DFT results

formula & theory & elastic shear modulus [GPa] & elastic modulus [GPa] \\
\hline
Zn$_{2}$SiO$_{4}$-IV & r2SCAN & 45 & 121 \\